Simulation summary

1. Zr₄Si₃Ge [No. 10]: SCAN computed band gap 0.00 eV
2. VSi₄C₅ [No. 156]: PET-OMat-S (machine-learned potential) shear modulus (Hill average) 126.9 GPa, Young's modulus (Hill average) 314.9 GPa, elastic constant C11 425.0 GPa, elastic constant C12 104.6 GPa, elastic constant C13 78.08 GPa, elastic constant C33 454.1 GPa
3. manganese telluride (MnTe) [No. 194], biaxially strained by +1.5% in the (11-20) plane, cell otherwise fixed: GGA-PBEsol magnetic moment 0.00 μB/atom
4. Sc2NBr3 [Ibam], at 3 GPa: r²SCAN volume 20.4 Å³/atom